{"formula": "CuHfTaTe₅ (copper hafnium tantalum telluride)", "sg": "P2₁/m", "xc": "r2SCAN+rVV10", "volume [A^3/atom]": 28.0}
{"formula": "VI3", "sg": "P42/m", "xc": "r2SCAN+U+rVV10", "formation enthalpy [eV atom⁻¹]": -0.53, "experimental value": "VI3 (BiI3 type, R-3): formation enthalpy -67 kcal/mol (298 K)"}
{"formula": "Zn₃CoO₄ (zinc cobalt oxide)", "sg": "P3m1", "xc": "r2SCAN+U", "maximum local magnetic moment [Bohr magnetons]": 2.46, "μ_0M_s [T]": 0.00, "energy gain of the FM state over the most stable alternative spin configuration [meV per magnetic atom]": -52}
{"formula": "Mn₂IrGe (manganese iridium germanide)", "sg": "P4/mmm", "xc": "DFT (r2SCAN)", "maximum local magnetic moment [Bohr magnetons]": 3.69, "μ_0M_s [T]": 0.00, "absolute spin polarisation at the Fermi level [%]": 0.00, "energy gain of the FM state over the most stable alternative spin configuration [meV per magnetic atom]": -120}
{"formula": "cubic perovskite cesium germanium iodide", "case": "(210) facet", "xc": "DFT (r2SCAN)", "remark": "perhaps lowered by a distortion", "surface energy γ [J/m²]": 0.09}
{"formula": "Sr₂ZnSiS₅", "sg": "P2₁/c", "xc": "DFT (r2SCAN)", "theoretical energy band gap [eV]": 3.30}
{"formula": "Al₃CrO₆ (aluminum chromium oxide)", "sg": "P321", "xc": "r2SCAN+U", "incompressibility [GPa]": 245}
{"formula": "CaCu₄O₃ (calcium copper oxide)", "sg": "P-1", "xc": "the learned potential PET-MAD, at its own relaxed structure and not DFT's", "MLIP-relaxed volume [A^3/atom]": 13.28, "MLIP formation energy (MLIP-relaxed structures) [eV atom⁻¹]": -1.090, "MLIP energy above competing phases (MLIP-relaxed structures) [meV atom⁻¹]": 104}
{"formula": "CaYNiFeO₆", "sg": "Pc", "xc": "r2SCAN+U", "energy gain of the FM state over the most stable alternative spin configuration [meV per magnetic atom]": 54}
{"formula": "Ti-Mn-Al compound Ti₂Mn₃Al", "sg": "C2/m", "xc": "DFT (r2SCAN)", "remark": "the magnetic order is undecided", "net spin moment [μ_B/atom]": 0.21}
{"formula": "Sr3Ti2TcO9", "sg": "P-3m1", "xc": "r2SCAN+U", "volume [A^3/atom]": 12.1}
{"formula": "Sc-Ta-Fe-Al compound ScTaFe₄Al₂", "sg": "P4/mmm", "xc": "DFT (r2SCAN)", "theoretical energy band gap [eV]": 0.00}
{"formula": "chromium germanium carbide MAX phase", "sg": "P6₃/mmc", "xc": "DFT (r2SCAN)", "theoretical density [g/cm^3]": 6.57, "energy above the lowest-energy combination of other phases [meV atom⁻¹]": -10, "cohesive energy [eV atom⁻¹]": 4.66, "density of states at the Fermi level [per eV per atom]": 0.71, "experimental value": "density 6.88 g/cm³ (theoretical density from lattice parameters)"}
{"formula": "NdTi₅Sb (neodymium titanium antimonide)", "sg": "P3m1", "xc": "the learned potential PET-OMat, at its own relaxed structure and not DFT's", "MLIP-relaxed volume [A^3/atom]": 21.71, "MLIP formation energy (MLIP-relaxed structures) [eV atom⁻¹]": -0.283, "MLIP energy above competing phases (MLIP-relaxed structures) [meV atom⁻¹]": 54}
{"formula": "rubidium niobate", "sg": "Cc", "xc": "DFT (r2SCAN)", "theoretical density [g/cm^3]": 4.85, "energy above the lowest-energy combination of other phases [meV atom⁻¹]": 39, "cohesive energy [eV atom⁻¹]": 5.83}
{"formula": "Ag₄WTe₄ (silver tungsten telluride)", "sg": "P-1", "xc": "r2SCAN+rVV10", "formation enthalpy [eV atom⁻¹]": -0.05}